Calculated properties

Within r²SCAN with HSE06 band edges, a Ti-on-Ta substitution in silver tantalum oxide AgTaO3 (space group R-3c) (remark: further charges may be stable) is found to have a unpaired electrons (charge -1) of 0.00 and a unpaired electrons (charge -2) of 1. a (110)-oriented thortveitite-type Sc2Ge2O7 surface (space group C2/m) (top layer 2 O, then Sc) was studied in r²SCAN, where its surface energy equals 1.0 J/m². A La-on-Ca substitution in calcium scandium sulfide CaSc2S4 (space group Pnma) was studied in HSE, where its transition level above valence band (+1/0) equals 2.24 eV and its transition level below conduction band (+1/0) equals 0.03 eV. a (001)-oriented Bi2OSe2 surface (space group P4/nmm) (top layer Se, then Bi) was studied in r²SCAN+rVV10, where its outer atoms move out from slab middle (Se) equals 0.12 Å. Within r²SCAN+rVV10, the (311) surface of BiS2 (space group C2/m) (ending in S over S and Bi) is found to have a calculated gap at face of 1.33 eV. Within DD-RSH-CAM, an Ir monovacancy in Ba3Ir(CN)3 (space group P6_3/m) is found to have a transition level above valence band (+3/+2) of 0.16 eV, a transition level below conduction band (+3/+2) of 1.33 eV, a transition level above valence band (+2/+1) of 0.76 eV and a transition level below conduction band (+2/+1) of 0.73 eV. Within r²SCAN, a neutral Sr monovacancy in strontium copper indium nitride Sr8Cu3In4N5 (space group Immm) (Wyckoff position 8l (0, 0.35, 0.21), in the Sr-rich limit) is found to have a formation energy of 2.7 eV. intermetallic Ba2Pd2Zn (space group R-3m) was studied in r²SCAN+rVV10, where its exfoliation energy equals 29.2 meV/Å², its exfoliation energy equals 99 meV/atom, its exfoliation energy from a better stacking equals 33.4 meV/Å², its layer states at Fermi level equals 0.38 per eV per atom and its layer work function equals 2.51 eV. The (100) surface of IrSiSe (space group P21/c) (ending in Se over Ir, from the bulk band edges) was studied in r²SCAN, where its electron affinity equals 4.4 eV. Within HSE, the Sn–Ga complex (Sn_{Ga}–Ga_{As}) in cubic GaAs (remark: Ga_As–Sn_Ga(0) can rearrange into a lower defect) is found to have a net spin moment (charge 0) of 1 μB. The (111) surface of strontium iridium boride SrIr2B2 (space group Fddd) (top layer Sr, then B) was studied in r²SCAN, where its tensile surface stress averaged over directions equals 1.8 N/m. A N-on-Ge substitution in lithium aluminum germanide LiAlGe (space group F-43m) (in the growth environment that most promotes this defect) was studied in r²SCAN with HSE06 band edges, where its formation energy with Fermi level in mid gap equals 3.64 eV. a (100)-oriented intermetallic RhAu2Zn3 surface (space group P4/mmm) (top layer RhAu2, then 3 Zn) was studied in r²SCAN, where its work function equals 4.7 eV. Within r²SCAN, a random solid solution of ScNbxTa1−xO4 (x = 0.5) (space group P2/c) is found to have a formation energy of -3.4 eV per atom. C14H10Cl2Cu2N4 (space group P2_1/c) was studied in r²SCAN+rVV10, where its exfoliation energy without relaxing the layer equals 35.1 meV/Å², its layer spacing in the crystal equals 5.85 Å and its shortest contact between layers equals 2.38 Å. Within r²SCAN+rVV10 with HSE06 band edges, Te vacancy in Sr3Te2S (space group I4/mmm) (remark: further charges may be stable) is found to have a zero phonon line (electron capture at charge +2) of 1.58 eV, a relaxation energy (electron capture at charge +2) of 0.45 eV, a mean phonon energy (electron capture at charge +2) of 18 meV, a lower bound on the Huang Rhys factor (electron capture at charge +2) of 25.5, a classical barrier to nonradiative capture (electron capture at charge +2) of 0.70 eV and an emission peak if radiative (electron capture at charge +2) of 1.12 eV. Within HSE, a (20-1)-oriented m-GaTe surface (top layer Te, then Te and Te, from the bulk band edges) is found to have an electron affinity of 3.4 eV. a (201)-oriented stibnite Sb2S3 surface (top layer S, then 2 Sb, from the bulk band edges) was studied in HSE, where its ionization potential equals 5.8 eV. Within r²SCAN, the (010) surface of copper nickel sulfide CuNiS2 (space group Cmc2_1) (top layer S, then Ni) is found to have a tensile surface stress averaged over directions of 0.6 N/m. Within r²SCAN, the (10-10) surface of La3AlVS7 (space group P63) (ending in S over S and La) is found to have a surface energy of 0.8 J/m². Within r²SCAN, the vacancy–La complex (V_{O}–La_{Hf}) in m-HfO2 is found to have a transition level above valence band (+2/+1) of -0.62 eV, a transition level above valence band (+1/0) of 3.17 eV, a transition level above valence band (0/-1) of 3.87 eV and a transition level above valence band (-1/-2) of 4.64 eV. Within HSE, the (011) surface of K3GeO3(NH2) (space group P-1) (ending in H over K, from the bulk band edges) is found to have an electron affinity of -0.4 eV. The O–Cl complex (O_{i}–Cl_{O}) in m-ZrO2 was studied in HSE, where its net spin moment (charge +1) equals 0 μB, its net spin moment (charge -1) equals 0 μB and its net spin moment (charge -2) equals 1 μB. Within PBE0, F on O's site next to interstitial O in HfZrO4 (space group Pc) (an ordered alloy) (remark: the host may rearrange around F_O–O_i(+1)) is found to have a binding energy (positive if they attract) (F_O(+1) + O_i(0) → F_O–O_i(+1)) of 0.13 eV.